Q: What does GGA-PBE give for the (010) surface of HfTiNbN3 [Imm2] (6.5 Å film) (remark: doubtful: it includes the strain energy of another functional's geometry)?
A: The surface energy per unit area is 1.27 J m⁻².